DFT results

DFT (PBEsol) run on Cd2HgSSe2 (space group Cmc21, No. 36), (100) surface, 12.8 Å thick finished: surface energy σ = 0.30 J/m^2
DFT (r2SCAN) run on In4NAs2Sb (space group Cm, No. 8) finished: density of states within about 0.4 eV of the Fermi energy = 0.118 states/eV per atom